DFT results

Compound	System	Functional	Remark	Result
Mg at the (213̄1) TB in hcp Ru	1 solute atom per 0.93 nm²	GGA-PBEsol	the same calculation in r2SCAN missed its lab check	impurity segregation energy from substitutional solution in bulk ruthenium, energetically most favourable site (negative if bound) -0.87 eV
Cr segregated to the coincidence interface between Ru(0001) and Si-terminated 3C-SiC(111)	substituting for Ru 1.2 Å from the interface plane, one solute atom per 0.76 nm², matched at 4:3 surface cells, rotated by 30°, SiC strained by 1.4% and 1.4%	r2SCAN meta-GGA	not checked against measurements; an idealized interface, with no sites tried inside the SiC	energy change on moving the solute from a substitutional site in bulk Ru to the segregation site 0.11 eV
fluorine at the coincidence-lattice interface between Ru(0001) and the O-terminated (0001) face of α-quartz SiO₂	areal solute density 1/0.82 nm⁻², commensurate 13:4 surface cells, θ = 13.9°, ε(SiO₂) = -0.9%, -0.9%	r2SCAN meta-GGA	not checked against measurements; an idealized interface, with no sites tried inside the SiO2; a lower, rearranged form isn't counted; may depend strongly on the coverage	impurity segregation energy from substitutional solution in bulk ruthenium, energetically most favourable site (negative if bound) -4.03 eV
Ag at the Ru(0001)/TiN(111) coincidence interface with Ti-terminated TiN	areal solute density 1/1.01 nm⁻², commensurate 16:13 surface cells, θ = 13.9°, ε(TiN) = 0.3%, 0.3%	r2SCAN meta-GGA	not checked against measurements; an idealized interface, with no sites tried inside the TiN	impurity segregation energy from substitutional solution in bulk ruthenium, energetically most favourable site (negative if bound) -0.75 eV
interfacial Pd in the Ru(0001)/β-Si₃N₄(0001) coincidence-lattice supercell	areal solute density 1/1.58 nm⁻², commensurate 25:3 surface cells, θ = 30°, ε(Si₃N₄) = 2.6%, 2.6%	GGA-PBEsol	not checked against measurements; an idealized interface, with no sites tried inside the Si3N4	impurity segregation energy from substitutional solution in bulk ruthenium, energetically most favourable site (negative if bound) -0.84 eV
Mn at the coincidence interface of Ru(0001) with Ti(0001)	substituting on the most open Ru site, one solute atom per 1.01 nm², matched at 16:13 surface cells, rotated by 13.9°, Ti strained by 2.2% and 2.2%	r2SCAN meta-GGA	not checked against measurements; an idealized interface, with no sites tried inside the Ti	energy change on moving the solute from a substitutional site in bulk Ru to the segregation site -0.04 eV